DFT results

Calculations on an O atom (of a hydroxyl; neighbours Zn at 2.20 Å (which has 4 O), In at 2.21 Å (5 O), In at 2.26 Å (5 O); H at 0.975 Å; 0.97 Å from the defect) at interstitial H (charge +1; as a hydroxyl; nearest metals Zn at 2.6 Å, In at 2.6 Å, In at 2.7 Å, Zn at 2.9 Å and Zn at 3.1 Å) in InGaZnO4 (amorphous, low density, 5.24 g/cm³) (1 eV broadening, energy scale calibrated to ZnO's measured peak) with r2SCAN with half a core hole (remark: not checked against measurements; a learned potential made the glass) yield a X-ray absorption cross-section σ at O K-edge peak 1 of 3 of 0.86 Mb, a cross section at the 2nd of 3 maxima in the O K-edge NEXAFS of 1.19 Mb and an oxygen K-edge X-ray absorption cross section at peak 3 of 3 of 1.38 Mb.